The In_Ga defect in GaBP₂ (R3m) (1 of 7 replaced) was studied in LDA, where its substitution energy equals 1.4 eV.
Si substituting for Ga in zinc-blende GaN (F-43m) (1 in 16) was studied in WC (remark: doubtful), where its substitution energy equals -0.3 eV.